Computed values

Within PBEsol on r²SCAN+rVV10 geometries, B1 CaO with 4 substitutional Ba on the Ca sublattice per 16-formula-unit supercell (single SQS, zero stress, space group P1, pseudocubic axes with a ≤ b ≤ c) (remark: not checked against measurements) is found to have a mean Ba Born charge Z* parallel to a of 2.92 e, an average Born dynamical charge of Ba along b of 2.70 e, a Born effective charge along c averaged over all Ba ions of 2.66 e, a mean Ca Born charge Z* parallel to a of 2.36 e, an average Born dynamical charge of Ca along b of 2.37 e and a Born effective charge along c averaged over all Ca ions of 2.37 e. Within PBEsol on r²SCAN+rVV10 geometries, a BaTiO3-based perovskite alloy with 4 Nd on the Ba sublattice and 4 Al on the Ti sublattice per 8 formula units (one SQS realization, cell and ions fully relaxed at 0 GPa, Cc, axes apc ≤ bpc ≤ cpc) (remark: not checked against measurements) is found to have a mean Ba Born charge Z* parallel to a of 2.87 e, an average Born dynamical charge of Ba along b of 2.87 e, a Born effective charge along c averaged over all Ba ions of 2.92 e, a mean Nd Born charge Z* parallel to a of 4.26 e, an average Born dynamical charge of Nd along b of 4.26 e and a Born effective charge along c averaged over all Nd ions of 4.18 e.